According to transition-state theory on RPBE//r²SCAN+rVV10, the reaction H* + H* → H2(g) (recombinative desorption) at the two atoms of one dimer (Si-H and Si-H) on Si(001)-2×1 surface with a single subsurface Sb atom beneath the reactive site, otherwise clean (in-plane supercell area 2.36 nm²) (remark: r2SCAN+rVV10 missed its lab check on barriers; a lower path may exist) has a log10 of the rate coefficient for crossing the barrier, in s⁻¹, at 400 °C of -4.4, a log10 of the rate coefficient for crossing the barrier, in s⁻¹, at 600 °C of -0.3, a log10 of the rate coefficient for crossing the barrier, in s⁻¹, at 800 °C of 2.3 and a log10 of the rate coefficient for crossing the barrier, in s⁻¹, at 1000 °C of 4.1.
At the RPBE//r²SCAN+rVV10 level, the etch step (*N)SiF3 + PF5(g) → *N(PF4) + SiF4(g) (PF5 breaking the last Si-N back bond; once the site has reacted with 2 HF; the site also has a dative bond) on β-Si3N4 (0001) slab with 6.0 surface NH2 and 6.0 surface NH per square nanometer (1.50 nm² slab cell) (remark: r2SCAN+rVV10 missed its lab check on barriers; a higher saddle may lie on the way; other bonds change too; the by-product is still bonded; the reference surface relaxed to a lower form) shows a reverse activation barrier relative to the adsorbed products of 1.38 eV.